First-principles data

[r2SCAN+rVV10] monoclinic (P21/c) ZrO2 with La on 6.25% of the cation sites, Ga on 6.25% of the cation sites and compensating vacancies on 3.12% of the O sites, stress-free, one quasi-random Zr28La2Ga2O62 cell: CN_eff(O) = 3.3, d_mean(O), bond length = 2.133 Å
[r2SCAN+rVV10] polar orthorhombic (Pca21) Hf0.5Zr0.5O2 with Ce on 6.25% of the cation sites, (111) film at -2% biaxial strain, one quasi-random Hf15Zr15Ce2O64 cell: CN_eff(O) = 3.4, d_mean(O), bond length = 2.131 Å
[r2SCAN+rVV10] polar orthorhombic (Pca21) HfO2 with Y on 6.25% of the cation sites and Ta on 6.25% of the cation sites, (001) film at +2% biaxial strain, one quasi-random Hf28Y2Ta2O64 cell: CN_eff(O) = 3.3, d_mean(O), bond length = 2.140 Å
[r2SCAN+rVV10] P42/nmc-phase Hf₀.₅Zr₀.₅O₂ whose cation sites are 6.25% V and whose anion sites are 3.12% N, 0 GPa, Hf₁₅Zr₁₅V₂O₆₂N₂ quasirandom supercell, single configuration: CN_eff(O) = 3.1, d_mean(O), bond length = 2.112 Å, CN_eff(N) = 1.0, d_mean(N), bond length = 1.692 Å
[r2SCAN+rVV10] polar orthorhombic (Pca21) Hf₀.₅Zr₀.₅O₂ with Ga on 6.25% of the cation sites and compensating vacancies on 1.56% of the O sites, in-plane lattice fixed to the polar phase's (111) plane at 0% biaxial strain, most stable orientation of this phase, one Hf₁₅Zr₁₅Ga₂O₆₃ special quasirandom structure: CN_eff(O) = 3.3, d_mean(O), bond length = 2.121 Å
[r2SCAN+rVV10] Hf₀.₅Zr₀.₅O₂:Ti (Pca2₁, Ti on 6.25% of cation sites), in-plane lattice fixed to the polar phase's (001) plane at -3% biaxial strain, most stable orientation of this phase, one Hf₁₅Zr₁₅Ti₂O₆₄ special quasirandom structure: CN_eff(O) = 3.4, d_mean(O), bond length = 2.117 Å
[r2SCAN+rVV10] Hf₀.₅Zr₀.₅O₂:Sr (6.25 cat%) in the monoclinic P21/c phase with compensating V_O on 3.12% of sites, in-plane lattice fixed to the polar phase's (111) plane at +2% biaxial strain, most stable orientation of this phase, one Hf₁₅Zr₁₅Sr₂O₆₂ special quasirandom structure: CN_eff(O) = 3.3, d_mean(O), bond length = 2.128 Å
[r2SCAN+rVV10] Ga/Ta co-substituted ZrO₂ (monoclinic, P21/c) with cation fractions of 12.5% and 12.5%, respectively, 0 GPa, Zr₂₄Ga₄Ta₄O₆₄ quasirandom supercell, single configuration: CN_eff(O) = 3.2, d_mean(O), bond length = 2.102 Å